Crystal, Space group, Theory, Result
orthorhombic CaY₂BeO₅, Pnma, DFT-r2SCAN, calculated direct band gap 3.77 eV
trirutile Cr₂TeO₆, -, DFT-HSE06, calculated direct band gap 3.46 eV
tetragonal Cu₂GaAlS₄, I4̄, DFT-HSE06, calculated direct band gap 2.61 eV; calculated Eg (with SOC) 2.60 eV; density 3.88 g/cm³; formation energy with respect to competing phases 1 meV atom⁻¹
orthorhombic Cu₂FeGeSe₄, Pmn2₁, DFT-HSE06, calculated direct band gap 1.33 eV